Computed values

Within RPBE//r²SCAN+rVV10, a neutral Sn atom on Si's site in clean Si(001)-(2×1) with a top layer of As (2.36 nm² supercell) (remark: r2SCAN+rVV10 missed its lab check; includes a rearrangement of the surface) is found to have a segregation energy from the ninth to the third atomic layer (under a dimer row), negative if favourable of 0.26 eV.